Simulation summary

| Formula | Space group | Method | Calculated band gap with spin-orbit coupling [eV] | experiment |
|---|---|---|---|---|
| ordered Mg0.75Cd0.25S | P-43m, cubic | derived from HSE06 and from r²SCAN's bands fitted to HSE06's (with spin-orbit coupling) | 3.74 | - |
| wurtzite-stannite Cu2MgSiS4 | - | derived from HSE06 and from r²SCAN's bands fitted to HSE06's (with spin-orbit coupling) | 3.07 | band gap = 3.2 eV (orthorhombic) |